DFT results

At the optB86b-vdW level, a parallel bilayer of MoS2 sliding from AbA BcB to AbA CaC stacking (at -2% biaxial strain, sites lettered from the bottom, anions in capitals) (remark: not checked against measurements) shows a peak interlayer shear stress of 481 MPa.

At the DFT-LDA level, a bilayer of GaSe-type Ga2SSe (S-Ga-Ga-Se from the bottom) on PtSe2 sliding from AbC AccA to AbC BaaB stacking (sites lettered from the bottom, anions in capitals, strained to a common lattice) (remark: not checked against measurements) shows a peak interlayer shear stress (out of AbC BaaB stacking) of 457 MPa.

According to DFT-LDA, a bilayer of PtSSe (Se-Pt-S from the bottom) on ZrS2 sliding from AbC AcB to AbC BaC stacking (sites lettered from the bottom, anions in capitals, strained to a common lattice) (remark: not checked against measurements) has a peak interlayer shear stress (out of AbC AcB stacking) of 481 MPa.

At the r2SCAN+rVV10 level, a 0°-twist heterobilayer with MgBr2 above GaSe shifted laterally from AbbA BcA to AbbA CaB stacking (stacking listed bottom to top, anions in uppercase, layers strained to a common in-plane lattice constant) (remark: not checked against measurements; the shear stress is rough) shows a peak interlayer shear stress (out of AbbA BcA stacking) of 223 MPa.

According to DFT-LDA, a bilayer of H-WSeTe (Se-W-Te from the bottom) sliding from AbA BcB to AbA CaC stacking (sites lettered from the bottom, anions in capitals) (remark: not checked against measurements) has a peak interlayer shear stress (out of AbA BcB stacking) of 685 MPa.

At the r2SCAN+rVV10 level, a bilayer of GaSe-type GaInS2 (S-Ga-In-S from the bottom) on GaSe sliding from AbbA BaaB to AbbA CbbC stacking (sites lettered from the bottom, anions in capitals, strained to a common lattice) (remark: not checked against measurements; the shear stress is rough) shows a peak interlayer shear stress (out of AbbA BaaB stacking) of 296 MPa.

According to r2SCAN+rVV10, an antiparallel bilayer of GaSe-type AlSe on GaSe sliding from AbbA BaaB to AbbA CbbC stacking (stacking listed bottom to top, anions in uppercase, layers strained to a common in-plane lattice constant) (remark: not checked against measurements; the shear stress is rough) has a peak interlayer shear stress (out of AbbA BaaB stacking) of 255 MPa.